At the rev-vdW-DF2 level, O3 on an otherwise clean Au(111) surface (associative (non-dissociative) adsorption at 0.86 nm⁻²) (remark: the real surface's reconstruction is left out) shows a minimum O-Au distance between adsorbate O and surface Au of 2.23 Å.